We ran r2SCAN on the (100) face of NaCuSnTe₂ (No. 62) and found that its surface energy is 0.2 J/m2.